Calculated properties

Task: estimate the ωB97M-V//ωB97X-D3(BJ) result for the gas-phase dissociative ionization e⁻ + Si(OMe)3(OPh) → Si(OMe)3 + OPh⁺ + 2 e⁻ (remark: not checked against measurements).
Answer: 0 K thermochemical threshold energy 13.20 eV

Q: What does r2SCAN-D4//ωB97X-D3(BJ) give for the gas-phase dissociative ionization e⁻ + SiFBrI → SiFBr⁺ + I + 2 e⁻ (remark: not checked against measurements)?
A: The 0 K thermochemical threshold energy is 11.24 eV.

Task: estimate the CCSD(T)//ωB97X-D3(BJ) result for the gas-phase dissociative ionization e⁻ + SiH2FCl → SiH2F⁺ + Cl + 2 e⁻ (remark: not checked against measurements).
Answer: 0 K thermochemical threshold energy 12.93 eV

Task: estimate the B2GP-PLYP-D3(BJ)//ωB97X-D3(BJ) result for the TiCl$_{2}$(OH)⁺ + Cl + 2e⁻ channel in electron ionization of gaseous TiCl$_{3}$(OH) (remark: not checked against measurements).
Answer: 0 K thermochemical threshold energy 12.38 eV

Q: What does CCSD(T)//ωB97X-D3(BJ) give for the appearance of H⁺ from gaseous CH$_{2}$ClBr under electron impact (co-products: CHClBr + 2 e⁻)?
A: The 0 K thermochemical threshold energy is 17.70 eV.

Q: What does B2GP-PLYP-D3(BJ)//ωB97X-D3(BJ) give for the gas-phase dissociative ionization e⁻ + Hf(OMe)4(AsH3) → Hf(OMe)3(AsH3)⁺ + OCH3 + 2 e⁻ (remark: not checked against measurements)?
A: The 0 K thermochemical threshold energy is 9.56 eV.

Task: estimate the r2SCAN-D4//ωB97X-D3(BJ) result for the gas-phase dissociative ionization e⁻ + Ti(NEt2) → Ti⁺ + NEt2 + 2 e⁻ (remark: not checked against measurements; a ground state's spin is unsure).
Answer: 0 K thermochemical threshold energy 9.59 eV

Task: estimate the r2SCAN-D4//ωB97X-D3(BJ) result for the gas-phase dissociative ionization e⁻ + ZnMe(NHMe) → Zn(NHMe)⁺ + CH3 + 2 e⁻ (remark: not checked against measurements; a ground state's spin is unsure).
Answer: 0 K thermochemical threshold energy 10.68 eV

Q: What does PBE0-D3(BJ)//ωB97X-D3(BJ) give for electron-impact ion-pair formation from gas-phase RuF₃(OH) giving RuF₂(OH)⁺ and F⁻ (remark: not checked against measurements; a ground state's spin is unsure)?
A: The 0 K thermochemical threshold energy is 9.93 eV.

Task: estimate the PBE0-D3(BJ)//ωB97X-D3(BJ) result for the gas-phase dissociative electron attachment e⁻ + CH2=CF → CF⁻ + CH2 (parent molecule: 1-fluorovinyl radical) (remark: not checked against measurements).
Answer: 0 K thermochemical threshold energy 4.88 eV

Task: estimate the CCSD(T)//ωB97X-D3(BJ) result for the gas-phase dissociative ionization e⁻ + InF2(OH) → InF2 + OH⁺ + 2 e⁻ (remark: not checked against measurements).
Answer: 0 K thermochemical threshold energy 16.42 eV

Task: estimate the ωB97M-V//ωB97X-D3(BJ) result for the gas-phase ion-pair formation e⁻ + allyl → CH2CHCH⁺ (rearranged) + H⁻ + e⁻ (parent molecule: allyl radical) (remark: not checked against measurements).
Answer: 0 K thermochemical threshold energy 11.05 eV

Task: estimate the CCSD(T)//ωB97X-D3(BJ) result for the gas-phase dissociative electron attachment e⁻ + ZrMeCl3 → ZrMeCl2 + Cl⁻ (remark: not checked against measurements).
Answer: 0 K thermochemical threshold energy 1.60 eV

Task: estimate the B2GP-PLYP-D3(BJ)//ωB97X-D3(BJ) result for the gas-phase dissociative ionization e⁻ + CH2Br2 → CHBr2⁺ + H + 2 e⁻ (remark: this method's mean absolute error is over its lab check's limit).
Answer: 0 K thermochemical threshold energy 12.07 eV

Q: What does PBE0-D3(BJ)//ωB97X-D3(BJ) give for the gas-phase ion-pair formation e⁻ + AlMe3(OH2) → AlMe2(OH2)⁺ + CH3⁻ + e⁻ (remark: not checked against measurements)?
A: The 0 K thermochemical threshold energy is 8.60 eV.

Q: What does PBE0-D3(BJ)//ωB97X-D3(BJ) give for the gas-phase dissociative ionization e⁻ + SnHEt2 → SnHEt⁺ + C2H5 + 2 e⁻ (remark: not checked against measurements)?
A: The 0 K thermochemical threshold energy is 9.29 eV.

Q: What does r2SCAN-D4//ωB97X-D3(BJ) give for the gas-phase ion-pair formation e⁻ + Te(vinyl) → Te⁻ + C2H3⁺ + e⁻ (remark: not checked against measurements)?
A: The 0 K thermochemical threshold energy is 9.40 eV.

Q: What does CCSD(T)//ωB97X-D3(BJ) give for the gas-phase dissociative ionization e⁻ + SnMe2F → SnMe2⁺ + F + 2 e⁻ (remark: not checked against measurements)?
A: The 0 K thermochemical threshold energy is 11.78 eV.

Task: estimate the CCSD(T)//ωB97X-D3(BJ) result for the gas-phase dissociative ionization e⁻ + SiCl2(SMe2) → SiCl(SMe2)⁺ + Cl + 2 e⁻ (remark: not checked against measurements).
Answer: 0 K thermochemical threshold energy 10.43 eV

Q: What does ωB97M-V//ωB97X-D3(BJ) give for the CFBrI + I⁻ channel of DEA to gaseous CFBrI$_{2}$ (remark: not checked against measurements)?
A: The 0 K thermochemical threshold energy is -1.13 eV.

Task: estimate the r2SCAN-D4//ωB97X-D3(BJ) result for the gas-phase dissociative electron attachment e⁻ + Ru(allyl)I(CO)2 → Ru(allyl)(CO)2 + I⁻ (remark: not checked against measurements).
Answer: 0 K thermochemical threshold energy -0.75 eV

Q: What does B2GP-PLYP-D3(BJ)//ωB97X-D3(BJ) give for the gas-phase electron-impact dissociative ionization Ni(CO)$_{4}$ + e⁻ → CO⁺ + Ni(CO)$_{3}$ + 2e⁻ (remark: not checked against measurements)?
A: The 0 K thermochemical threshold energy is 15.69 eV.

Task: estimate the B2GP-PLYP-D3(BJ)//ωB97X-D3(BJ) result for the gas-phase dissociative ionization e⁻ + IrH(chd) → Ir(chd)⁺ + H + 2 e⁻ (chd: 1,3-cyclohexadiene) (remark: not checked against measurements).
Answer: 0 K thermochemical threshold energy 9.70 eV

Task: estimate the CCSD(T)//ωB97X-D3(BJ) result for the appearance of Br⁺ from gaseous GeOBr under electron impact (co-products: GeO + 2 e⁻) (remark: not checked against measurements).
Answer: 0 K thermochemical threshold energy 12.41 eV